Relaxed structures from a DFT study of a free-standing (111) film of 5 cation layers cut from polar orthorhombic (Pca21) HfO2; polar axis c, with 2 × (O replaced by 2 F) on each face per 45 Å² cell

They can include metastable forms, forms that only their symmetry keeps from distorting, and reference structures, such as a clean host or a free molecule. Many lattices were held, and may come from another functional. Learned potentials proposed many of the starting structures, and made any amorphous part.

A film (8 F, 20 Hf and 36 O atoms), relaxed in r2SCAN+rVV10:
64
Lattice="7.1084 0 0 3.5377 6.319 0 0 0 29.3" pbc="T T F"
F 8.471 3.362 7.003
F 5.715 4.634 7.17
F 0.835 0.36 7.507
O 8.789 5.827 7.549
O 3.725 2.698 7.869
Hf 3.351 4.84 8.21
Hf 1.859 1.892 8.478
Hf 7.241 4.621 8.479
Hf 5.21 1.382 8.606
O 6.829 2.574 8.626
O 3.31 0.316 9.049
O 9.094 3.823 9.346
F 4.967 4.661 9.505
O 6.465 0.015 9.658
O 4.633 2.066 10.44
O 1.584 1.521 10.46
O 7.123 4.578 10.672
Hf 3.42 0.477 11.279
Hf 8.758 3.4 11.533
Hf 5.342 3.696 11.497
Hf 7.1 0.25 11.605
O 3.366 4.455 11.593
O 6.892 2.288 12.108
O 5.41 5.757 12.161
O 5.115 0.089 12.258
O 2.856 2.018 12.578
O 8.142 4.043 13.384
O 5.106 3.47 13.48
O 7.157 0.242 13.769
Hf 6.967 2.459 14.286
O 3.337 0.12 14.431
Hf 8.857 5.692 14.411
Hf 3.519 2.239 14.55
Hf 5.176 5.36 14.516
O 5.367 1.43 15.101
O 3.298 4.26 15.075
O 1.558 2.064 15.233
O 6.42 4.017 15.558
O 8.642 5.496 16.435
O 4.602 5.988 16.364
O 3.579 2.219 16.715
Hf 1.738 1.363 17.341
Hf 3.388 4.419 17.254
O 6.867 2.075 17.354
Hf 5.145 1.049 17.487
Hf 7.038 4.206 17.53
O 8.875 3.402 18.013
O 6.816 6.228 18.004
O 5.095 4.002 18.208
O 9.965 6.014 18.505
O 1.576 1.121 19.375
O 4.52 1.633 19.354
O 7.163 4.283 19.754
Hf 3.3 0.059 20.124
O 3.206 4.065 20.291
Hf 10.585 6.239 20.385
Hf 5.233 3.33 20.46
Hf 8.621 2.981 20.554
O 6.778 1.887 20.795
O 5.231 5.44 20.952
F 8.632 6.082 21.158
F 2.794 1.534 21.489
F 4.859 3.053 22.292
F 8.267 3.629 22.297

A film (8 F, 20 Hf and 36 O atoms), relaxed in r2SCAN+rVV10:
64
Lattice="7.1084 0 0 3.5377 6.319 0 0 0 29.3" pbc="T T F"
F 8.308 3.353 7.023
F 5.662 4.594 7.127
F 0.8 0.349 7.516
F 8.792 5.858 7.455
O 3.72 2.664 7.836
Hf 3.6 4.766 8.334
Hf 1.856 1.903 8.463
Hf 7.109 4.537 8.588
Hf 5.189 1.383 8.676
O 6.821 2.524 8.735
O 3.354 0.288 9.009
O 9.092 3.825 9.297
O 5.09 4.585 9.517
O 9.936 6.296 9.635
O 1.607 1.479 10.432
O 4.597 2.04 10.455
O 7.199 4.585 10.739
Hf 3.425 0.441 11.299
Hf 8.786 3.361 11.532
Hf 5.367 3.7 11.468
Hf 7.103 0.221 11.594
O 3.367 4.44 11.591
O 6.904 2.268 12.073
O 5.415 5.736 12.177
O 5.13 0.1 12.271
O 2.851 1.981 12.583
O 8.16 4.019 13.372
O 5.11 3.444 13.47
O 7.168 0.226 13.751
Hf 6.976 2.438 14.266
O 3.35 0.098 14.427
Hf 8.869 5.672 14.405
Hf 3.535 2.22 14.547
Hf 5.187 5.334 14.506
O 5.385 1.408 15.1
O 3.308 4.242 15.066
O 1.565 2.048 15.223
O 6.434 3.994 15.543
O 8.652 5.473 16.427
O 4.609 5.971 16.35
O 3.589 2.203 16.704
Hf 3.399 4.402 17.247
Hf 1.747 1.344 17.327
O 6.878 2.059 17.35
Hf 5.157 1.031 17.475
Hf 7.051 4.188 17.518
O 8.887 3.383 18.008
O 6.827 6.212 17.989
O 5.107 3.988 18.194
O 9.974 5.998 18.494
O 4.529 1.618 19.339
O 1.586 1.1 19.361
O 7.174 4.269 19.738
Hf 3.311 0.043 20.11
O 3.219 4.051 20.274
Hf 5.245 3.315 20.445
Hf 3.489 6.224 20.373
Hf 8.634 2.965 20.532
O 6.79 1.872 20.778
O 5.243 5.423 20.941
F 8.644 6.068 21.143
F 2.804 1.52 21.472
F 4.87 3.034 22.277
F 8.281 3.616 22.274

A film (8 F, 20 Hf and 36 O atoms), relaxed in r2SCAN+rVV10:
64
Lattice="7.1084 0 0 3.5377 6.319 0 0 0 30.3" pbc="T T F"
F 3.389 4.615 6.992
F 6.445 4.765 7.482
F 1.094 0.213 8.244
F 8.729 6.043 8.214
O 3.65 2.526 8.584
Hf 3.501 4.757 8.88
O 6.967 2.482 8.999
Hf 1.873 1.785 9.253
Hf 7.07 4.616 9.281
Hf 5.244 1.48 9.356
O 8.962 3.854 9.721
O 3.375 0.291 9.91
O 5.155 4.354 9.976
O 6.517 0.06 10.296
O 1.618 1.589 11.21
O 4.734 2.007 11.22
O 7.188 4.541 11.514
Hf 3.453 0.473 12.058
O 3.37 4.436 12.139
Hf 5.358 3.724 12.158
Hf 7.083 0.254 12.265
Hf 8.77 3.411 12.317
O 5.373 5.777 12.813
O 6.908 2.266 12.852
O 5.154 0.018 12.993
O 2.9 2.027 13.328
O 5.113 3.495 14.181
O 8.204 3.997 14.16
O 7.176 0.215 14.477
Hf 6.975 2.434 15.003
O 3.357 0.093 15.11
Hf 8.888 5.686 15.129
Hf 5.182 5.353 15.244
Hf 3.534 2.238 15.311
O 5.387 1.406 15.826
O 3.31 4.257 15.821
O 1.563 2.03 15.977
O 6.419 3.995 16.277
O 4.598 5.986 17.1
O 8.639 5.461 17.16
O 3.605 2.191 17.445
Hf 3.384 4.465 18.01
Hf 1.758 1.349 18.102
O 6.878 2.078 18.106
Hf 5.187 1 18.227
Hf 7.113 4.199 18.213
O 8.918 3.374 18.734
O 6.783 6.209 18.707
O 5.128 3.989 18.928
O 9.927 5.975 19.3
O 4.463 1.645 20.017
O 1.544 1.129 20.175
O 7.221 4.277 20.386
Hf 3.292 0.053 20.818
Hf 5.261 3.374 20.896
O 3.26 4.013 21.119
Hf 8.614 2.981 21.298
Hf 10.597 6.238 21.414
O 6.656 2.006 21.497
O 5.32 5.321 21.635
F 8.544 6.032 21.839
F 2.867 1.541 22.22
F 8.256 3.579 23.051
F 3.529 6.285 23.308

A film (8 F, 20 Hf and 36 O atoms), relaxed in r2SCAN+rVV10:
64
Lattice="7.1084 0 0 3.5377 6.319 0 0 0 30.1" pbc="T T F"
F 3.406 4.602 7.025
F 6.463 4.754 7.509
F 8.749 6.035 8.244
F 1.112 0.202 8.274
O 3.667 2.515 8.618
Hf 3.517 4.748 8.912
O 6.983 2.471 9.029
Hf 1.889 1.775 9.285
Hf 7.085 4.603 9.308
Hf 5.261 1.469 9.387
O 8.976 3.845 9.747
O 3.392 0.278 9.939
O 5.172 4.342 10.006
O 6.535 0.049 10.33
O 1.636 1.584 11.242
O 4.756 1.992 11.252
O 7.202 4.526 11.545
Hf 3.471 0.455 12.083
Hf 5.371 3.712 12.188
O 3.387 4.42 12.166
Hf 7.091 0.239 12.303
Hf 8.784 3.402 12.351
O 5.386 5.769 12.841
O 6.927 2.252 12.892
O 8.704 6.318 13.025
O 2.926 2.014 13.351
O 5.133 3.489 14.213
O 8.233 3.979 14.201
O 7.183 0.189 14.523
Hf 6.989 2.422 15.041
O 3.372 0.075 15.139
Hf 8.898 5.668 15.191
Hf 3.544 2.218 15.316
Hf 5.2 5.337 15.28
O 5.387 1.408 15.85
O 3.331 4.223 15.866
O 1.583 1.995 15.991
O 6.455 3.983 16.319
O 4.64 5.942 17.142
O 8.669 5.478 17.209
O 3.601 2.173 17.488
Hf 3.415 4.383 18.032
Hf 1.76 1.325 18.111
O 6.891 2.036 18.117
Hf 5.167 1.02 18.271
Hf 7.059 4.17 18.292
O 8.893 3.369 18.772
O 6.84 6.188 18.783
O 5.122 3.95 18.979
O 9.994 5.98 19.28
O 1.6 1.087 20.148
O 4.545 1.591 20.136
O 7.186 4.242 20.528
Hf 3.321 0.017 20.898
O 3.229 4.024 21.054
Hf 5.258 3.291 21.234
Hf 3.498 6.201 21.159
Hf 8.644 2.942 21.33
O 6.801 1.848 21.573
O 5.251 5.4 21.725
F 8.655 6.038 21.932
F 2.816 1.493 22.264
F 4.879 3.016 23.065
F 8.296 3.588 23.075
